Calculated properties

Task: estimate the GGA-PBEsol result for Mo diffusion along the coincidence interface of Cu(111) with β-Si₃N₄(0001) (matched at 9:1 surface cells, rotated by 0°, Si3N4 strained by -0.3% and -0.3%) (remark: the same calculation in r2SCAN missed its lab check; an idealized interface).
Answer: E_segr vs the solute in its ground-state site in bulk Cu (<0 = bound) -0.47 eV